LAK on r2SCAN geometries gives an O atom (bonded to 1 Ga and 3 Zn; 3.73 Å from the defect) at an O vacancy (charge +2; the missing O was bonded to 1 Ga and 3 Zn; nearest metals Ga at 1.8 Å, Zn at 2.2 Å, Zn at 2.3 Å, Zn at 2.3 Å and Zn at 3.1 Å) in amorphous Ga-Zn oxide (Ga:Zn = 1:2) (remark: such values missed their lab check; a learned potential made the glass) a quadrupole coupling C_Q of ¹⁷O of 2.37 MHz.
r2SCAN+rVV10 gives the ligand transfer F* + Ga(CH3)3 → CH3* + GaF(CH3)2, which hands CH3 to a top Al atom (originally bonded to 2 O and 2 F) on fluorinated (0001)-oriented alpha-phase Al$_2$O$_3$, fluorine areal density 10.2×10¹⁴ cm⁻² (1.37 nm² slab cell) (remark: the starting site has a lower form) a length of the new C-Al bond in the product of 1.91 Å.
r2SCAN+rVV10 gives a C atom (bonded to 2 O and C, and to O of the surface) of intact adsorbed EtCOOH on clean m-HfO$_2$(-111) (adsorption density 0.76 nm⁻²) (remark: at best metastable, as a reacted form is lower; a bond of the surface opens) a shortest bond length C-O of 1.33 Å, a longest bond length C-O of 1.50 Å, a bond length C-C of 1.51 Å, a bond length C-O (to the surface) of 1.42 Å and a height above the adsorbate-free surface's top heavy atom of 1.0 Å.
HSE06+D3(BJ) gives an O vacancy in the near-interface region of amorphous Al$_2$O$_3$ on a single WSe$_2$ layer (3.8 Å deep in amorphous Al$_2$O$_3$ from interface 2, site coordinated to 3 Al, E$_F$ = 0 measured from the VBM of 1L WSe$_2$, molecular O$_2$ reference) (remark: one site in one model; a nearby site is lower; a lower state of another sort isn't counted; not checked against measurements) a formation energy (charge 0) of 6.09 eV.
r2SCAN on HSE06 geometries gives B on Si's site next to Hf on Si's site in beta-Si3N4 (P63/m) (charge 0, spin 1/2, about Cs symmetry, nucleus: Hf with 5 N at 1.97 to 2.62 Å, part of the defect, 2.04 Å from the atom with the most spin) a net spin on the atom (in its Voronoi cell) of -0.009 electrons.
a collision-limit estimate on ωB97M-V//PBE0-D3(BJ) gives the gas-phase reaction WOF4(PH3) → WOF4 + PH3 (remark: not checked against measurements) a log10 of an upper bound on the high-pressure rate constant in s⁻¹ (200 °C) of 12.2 and a log10 of an upper bound on the high-pressure rate constant in s⁻¹ (300 °C) of 12.9.
r2SCAN+rVV10 on rev-vdW-DF2 geometries gives an ordered monolayer of the silanetriol C6H3F5O3Si (O-H* + R-Si(OH)3 → O-Si(OH)2R* + H2O, R = pentafluorophenyl) on OH-terminated α-quartz SiO$_2$(0001) with 9.7 geminal OH groups per nm² (3.25 molecules per square nanometre, with 2 in the computational cell) (remark: not checked against measurements; the silanes aren't cross-linked; includes a rearrangement of the surface) a reaction energy per molecule (from the uncoated surface and the gas, negative if favourable) of -0.73 eV.
RPBE + transition-state theory with a kT/h prefactor gives ordinary Si–O bond in the vicinity of the interface of amorphous HfO$_2$ on amorphous SiO$_2$ (1.3 Å into the amorphous SiO2 from interface 1, total charge 0, reaction: among the atoms of Si-O + NH3, a step that breaks Hf-O, Hf-O, Si-O, Si-N and N-H and forms Si-N and O-H) (remark: one path at one site in one model; a more direct path may be much lower; may include a change elsewhere in the stack; not checked against measurements) a log10 of the zero-point-corrected forward rate per second (at 125 °C) of -4.0, a log10 of the zero-point-corrected forward rate per second (at 400 °C) of 3.1, a log10 of the zero-point-corrected reverse rate per second (at 125 °C) of 0.8 and a log10 of the zero-point-corrected reverse rate per second (at 400 °C) of 6.0.
ωB97M-V//r2SCAN+rVV10 predicts that the reaction PH3(g) + CH3* → PH2* + CH4(g) (exchange with a surface group; the molecule's H atom bonds to the surface group's C atom, and the rest of the molecule stays on the surface) at a surface In atom on otherwise clean InSb(110) (a neighbouring Sb bears H, 1.80 nm² cell) (remark: not checked against measurements) has an adsorption energy before reaction (negative if bound) of -0.70 eV, a reaction energy (from the separated reactants to the separated products) of -0.58 eV, a reaction energy (from the separated reactants to the adsorbed products, before desorption) of -0.86 eV and a desorption energy of the gaseous product of 0.28 eV.
rev-vdW-DF2 predicts that the reaction SiH3CH3* → SiH2CH3* + H* on Si-terminated C54-TiSi2(111) precovered with 17.6 Ti per nm² (1.36 nm² cell) (remark: the program warned about an electronic state) has a Si-H distance in the transition state (breaking bond) of 2.35 Å, a magnitude of the transition state's imaginary frequency (rigid slab) of 73 cm-1, a net Bader charge on the adsorbate in the transition state of -1.50 e and a zero-point correction to the forward barrier of -0.04 eV.
DFT-r2SCAN gives a Ga atom (bonded to 5 O; 3.53 Å from the defect) at interstitial H (charge -1; as H on metal; nearest metals Ga at 1.5 Å, Ga at 2.2 Å, Ga at 2.6 Å, Ga at 3.2 Å and Ga at 3.3 Å) in amorphous ternary oxide containing indium and gallium in a mole ratio of 1 to 5 (remark: not checked against measurements; a learned potential made the glass; usually not the lowest form at this charge; without the cell's charged background, about 0.2 eV higher per unit of positive charge; with the core hole its sign may differ) an initial-state Ga 1s binding-energy shift (relative to its element's mean in the defect-free film) of 0.01 eV and an initial-state Ga 1s binding-energy shift (relative to the same atom without the defect) of 0.06 eV.
TASK predicts that Ge_Ga near the Al$_2$O$_3$/cation-terminated In$_{0.5}$Ga$_{0.5}$As(001) interface (depth 3.6 Å in In$_{0.5}$Ga$_{0.5}$As from interface 1, upper cation-terminated In$_{0.5}$Ga$_{0.5}$As(001)/Al$_2$O$_3$ interface) (remark: one site in one model; one charge is only metastable; the same calculation in HSE06 missed its lab check) has a transition level above valence band of In0.5Ga0.5As (+1/0) of 1.24 eV.
HSE06 on r2SCAN geometries predicts that an O atom (bonded to 3 In and 1 Zn at 2.01 to 2.26 Å) in a-In–Ga–Zn–O with cation ratio In:Ga:Zn = 3:2:1 (pristine, quenched model 6) (remark: such values missed their lab check; a learned potential made the glass) has a quadrupole coupling C_Q of ¹⁷O of 2.83 MHz.
r2SCAN-D4//rev-vdW-DF2 gives solid Ca(C9H23N3)(C2H12B2N)2 (C9H23N3 has SMILES CN(C)CCN(C)CCN(C)C, C2H12B2N has SMILES [BH3-][N+]([BH3-])(C)C) (molecular crystal, space group P21/c, 4 formula units per primitive cell, hypothetical packing copied from the Ba analogue) (remark: the same calculation in rev-vdW-DF2 missed its lab check on differences between like compounds) a static sublimation energy (no vibrations) of 130.9 kJ/mol, a sublimation enthalpy at 298 K (estimated as the static energy minus 2RT) of 125.9 kJ/mol and a D4 dispersion part of the static sublimation energy of 80.5 kJ/mol.
DFT-HSE06 predicts that substitutional Zn on the Al site complexed with substitutional Ti on the Al site (Zn$_{\mathrm{Al}}$–Ti$_{\mathrm{Al}}$) in aluminum nitride (AlN) (charge -1, spin 1/2, about Cs symmetry, nucleus: Zn with 4 N at 2.00 to 2.05 Å, part of the defect, 2.95 Å from the atom with the most spin) (remark: the isotropic part lacks core polarization) has a principal ⁶⁷Zn hyperfine value (smallest in size) of -0.05 MHz, a principal ⁶⁷Zn hyperfine value (middle in size) of -0.52 MHz and a principal ⁶⁷Zn hyperfine value (largest in size) of -1.14 MHz.
HSE06 at r2SCAN's lattice predicts that the H interstitial (H$_{\mathrm{i}}$) in c-boron arsenide (charge state 0, C_3v symmetry) has a bond length H-B (at the defect, 64-site cell, one k-point) of 1.204 Å.
RPBE on rescaled r2SCAN geometries predicts that interstitial Cl in Ni2Al3 (P-3m1) (another low site, Cl takes a site of Ni and pushes that atom out, Cl next to 4 Al, host Ni displaced off the lattice sites, 0.69 Å from the nearest ideal Ni site) (remark: not checked against measurements; the lowest interstitial has a host atom off its site, which may take a high barrier to reach) has a relative energy (above r2SCAN's most stable site, which has Cl next to 4 Al, host Ni displaced off the lattice sites; without zero-point energy) of 0.03 eV.
HSE06//r2SCAN+rVV10 predicts that initially clean, unterminated 4H-SiC(11-20) after adsorbing 18.6 nm⁻² of H (1.07 nm² slab cell) (remark: a rebuilt layer, which a real surface needn't reach; r2SCAN+rVV10 missed its lab check on level shifts) has a shift of the vacuum level from the unmodified surface (against the potential deep in the slab) of -0.81 eV.
rev-vdW-DF2 predicts that the reaction ZrCp2Cl* → ZrCp2* + Cl* on Al-terminated D023-ZrAl3(110) (remark: this method puts whole depositions too far uphill) has a reaction energy (each species adsorbed separately) of 0.09 eV.
r2SCAN + T-matrix gives As on N's site in wurtzite GaN (P63mc) (neutral) (remark: not checked against measurements) a lowest resonant phonon-scattering frequency (sharp or broad, from the scattering phase shifts) of 3.5 THz.
HSE06 on r2SCAN geometries gives Si_Ga at the Ga core of the Lomer edge dislocation in gallium phosphide (GaP) (F-43m) (Burgers vector 1/2⟨110⟩, line along ⟨110⟩, glide plane (001), core structure: 5/7 ring, one defect per 15.4 Å of line) (remark: not checked against measurements; the crystal between the cell's cores is strongly sheared) a most stable charge state (at the core, Fermi level at mid-gap) of 1 e and a most stable charge state (in the bulk, Fermi level at mid-gap) of 1 e.
G0W0@ωB97X-D3(BJ)//ωB97X-D3(BJ) gives gaseous MoCp(NO) (name: (cyclopentadienyl)(nitrosyl)molybdenum) (remark: not checked against measurements; a ground state's spin is unsure; spin-contaminated) a binding energy of occupied level 1 (counted from the highest, with levels of like energy grouped) of 6.7 eV, a binding energy of occupied level 2 (counted from the highest, with levels of like energy grouped) of 7.3 eV, a binding energy of occupied level 3 (counted from the highest, with levels of like energy grouped) of 7.7 eV, a binding energy of occupied level 4 (counted from the highest, with levels of like energy grouped) of 7.8 eV, a binding energy of occupied level 5 (counted from the highest, with levels of like energy grouped) of 8.0 eV and a binding energy of occupied level 6 (counted from the highest, with levels of like energy grouped) of 9.6 eV.
r2SCAN+rVV10 predicts that an As atom (bonded to 3 H, and to In of the surface) of intact adsorbed AsH3 on pristine InP (110) facet (adsorption density 0.68 nm⁻²) has a shortest bond length As-H of 1.50 Å, a longest bond length As-H of 1.51 Å, a bond length As-In (to the surface) of 2.87 Å and a height above the adsorbate-free surface's top heavy atom of 1.8 Å.
r2SCAN with HSE06 band edges predicts that substitutional Pt on the Zn site (Pt$_{\mathrm{Zn}}$) in zinc selenide (ZnSe) (remark: such peaks were too low in GaN) has an emission peak if radiative (hole capture at charge -1) of 1.47 eV.